Simulation summary

Within GGA-PBEsol, MgCu2O3 (Pmmn) (+6.75% shear strain between [001] and [010]) is found to have a density of states within about 0.4 eV of the Fermi energy of 0.362 states/eV per atom, an E_strain of 4.818 meV per atom and a shear stress of 2.318 GPa.